Computed values

[optB86b-vdW] 4-layer WSe2 with AbA BcB AbA BaB stacking, site order: bottom to top, uppercase = anion (remark: not checked against measurements): lattice constant (fixed at the monolayer value) = 3.297 Å, interlayer E_bind (per interface) = 25.00 meV Å⁻², potential step (top vacuum minus bottom vacuum) = 0.0 mV, 2D polarization P_z (+z upward, normal to the layers) = 0.000 pC/m
[r2SCAN+rVV10] GaMe3 adsorbed on Si(111), with one H on each top Si atom, coverage 0.87 × 10¹⁴ cm⁻², molecular state: Q_Bader(adsorbate), net = -0.03 e, vacuum-level change caused by the adsorbate = 0.15 eV
[optB88-vdW//r2SCAN+rVV10] a-Ta2O5 slab with 4.7 surface OH per nm², (benzene)(1,3-cyclohexadiene)ruthenium adsorbed, simulation cell cross-section 1.27 nm² (remark: not checked against measurements; one patch of a glass that a learned potential made; the slab has a lower form): ΔE_ads for the molecularly adsorbed state (negative = stable) = -1.39 eV
[rev-vdW-DF2] single Mn atom on free-standing ML 1H-TaS2 with one empty S column (remark: not checked against measurements; assumes that the spin changes freely): permeation barrier across the sheet, referenced to the landing site = 1.82 eV
[LAK] ScAgGe in P-62m, after r2SCAN structural relaxation: ρ₀λ product along a (constant mean free path approximation) = 147 ×10⁻¹⁶ Ω m², (ρ₀λ)_c, constant mean free path = 49.0 ×10⁻¹⁶ Ω m², ρ×λ figure of merit (constant mean free path, from the isotropic average of the conductivity tensor) = 88.3 ×10⁻¹⁶ Ω m²
[RPBE//r2SCAN+rVV10] Cu(100) (clean surface), reaction H2 → H* + H*, simulation cell cross-section 1.01 nm² (remark: r2SCAN+rVV10 missed its lab check on barriers): ΔE‡ (from the adsorbed state) = 0.43 eV, transition-state energy relative to the separated reactants = 0.69 eV
[ωB97X-D3(BJ)] gaseous MgCp(NCO)⁻, doublet, anion of: (cyclopentadienyl)(isocyanato)magnesium: vibrational zero-point energy = 2.610 eV
[r2SCAN+rVV10] α-cristobalite SiO2(101) with 4.9 Q3 silanols (single Si-OH) per nm², reaction O-AlEt2* + H2O → O-AlEt(OH)* + C2H6 (co-reactant's ligand exchange; following O-H* + AlEt3 → O-AlEt2* + C2H6; the grafted Al is bonded to one O and one OH of the surface), periodic surface cell, 1.63 nm²: R(Al-O) in the transition-state geometry, new bond = 1.83 Å, R(H-O) in the transition-state geometry, new bond = 1.40 Å, R(H-C) in the transition-state geometry, new bond = 1.39 Å, transition-state interatomic distance of the O–H bond broken in the reaction, smaller of two values = 1.06 Å, TS bond length of the longer of the two O–H bonds that are cleaved = 1.26 Å, R(Al-C) in the transition-state geometry, bond broken = 2.10 Å
[DFT (r2SCAN)] non-crystalline InGaZnO4, O atom (bonded to 1 In and 2 Ga; 2.02 Å from the defect) at an O vacancy (charge +2; the missing O was bonded to 1 In, 2 Ga and 1 Zn; nearest metals Ga at 2.2 Å, Ga at 2.2 Å, In at 2.3 Å, Zn at 2.7 Å and In at 3.3 Å) (remark: such values missed their lab check; a learned potential made the glass): C_Q (e²qQ/h) of ¹⁷O = 4.61 MHz, η (EFG) = 0.50
[HSE06 on r2SCAN+rVV10 geometries] Al-doped tetragonal (P42/nmc) HfO2 with Al on 6.25% of cation sites and compensating vacancies on 1.56% of O sites, epitaxially strained to the (001) plane of the polar phase at -2% biaxial strain, in its own lowest-energy orientation, single Hf30Al2O63 SQS (remark: the same calculation in r2SCAN+rVV10 missed its lab check; the tetragonal cell is distorted, and is tetragonal only on average): energy relative to the polar o-phase (Pca2_1) film = 5.1 meV per formula unit
[r2SCAN + T-matrix and Boltzmann transport] 2H-AlN, Fe interstitial defect, q = +1, 3 unpaired e⁻, directional avg., excl. free-carrier scattering (remark: this method missed its lab check on dopants that give free carriers; the defect's scattering is probably a little low; leaves out scattering by the defect's spin or reorientation): lattice thermal conductivity (LTC) with 1 × 10^17 defects/cm^3 at T = 300 K = 344 W/(m K), κ_lat(300 K) at a defect concentration of 1×10¹⁸ cm⁻³ = 336 W/(m K), phonon contribution to the thermal conductivity at 300 K with 1 × 10¹⁹ defects per cm³ = 282 W/(m K), lattice thermal conductivity at 300 K for a defect concentration of 1 × 10²⁰ cm⁻³ = 147 W/(m K), lattice thermal conductivity at 300 K for a defect concentration of 1 × 10²¹ cm⁻³ = 49.9 W/(m K)
[LDA on r2SCAN geometries] SiC in P63mc, (0001) I2 intrinsic stacking fault: electron potential-energy step across the fault, towards the cation face = -0.251 eV
[LC-ωPBE-D3(BJ)/SMD//B3LYP-D4 with no outer waters] ligand-exchange equilibrium [Hf(OH)4(H2O)2] + H2O2 ⇌ [Hf(HO2)(OH)3(H2O)2] + H2O in water, ligand, in any protonation state: peroxide (remark: not checked against measurements, and ωB97M-V/SMD's mean absolute error on binding constants is 8.1 log units): decimal logarithm of the equilibrium constant K at 25 °C = -0.6
[LAK on r2SCAN geometries] amorphous indium gallium zinc oxide with an atomic ratio of In:Ga:Zn = 1:1:4, In atom (bonded to 5 O; 3.44 Å from the defect) at an O vacancy (charge 0; the missing O was bonded to 4 Zn; nearest metals Zn at 1.7 Å, Zn at 1.9 Å, Zn at 1.9 Å, Zn at 3.0 Å and In at 3.4 Å) (remark: such values missed their lab check, which had only other elements; a learned potential made the glass): C_Q(¹¹⁵In) = 204 MHz
[HISS] a regular Hf-O bond near the interface of amorphous HfO2 on amorphous SiO2, 2.1 Å into the amorphous HfO2 from interface 1, total charge 0, reaction: Hf-O + HF → Hf-F + H-O (remark: one path at one site in one model; the end is hardly a minimum; not checked against measurements): relative energy of the final state (zero: separated neutral site and HF gas molecule) = 1.22 eV
[HSE06 on r2SCAN geometries] amorphous indium gallium zinc oxide with an atomic ratio of In:Ga:Zn = 3:1:1, nearest metal to an H on metal at an O vacancy holding two H (charge 0) (remark: such values missed their lab check; a learned potential made the glass): absolute ⁶⁷Zn C_Q (mean of 4 sites where that metal is Zn) = 18.0 MHz, smallest magnitude of C_Q = e²qQ/h for ⁶⁷Zn among 4 sites where the species is Zn = 14.9 MHz, max abs(C_Q) of ⁶⁷Zn over 4 sites where the atom is Zn = 21.6 MHz, site-to-site variation in the absolute ⁶⁷Zn quadrupole coupling constant C_Q (1σ, 4 zinc sites) = 3.1 MHz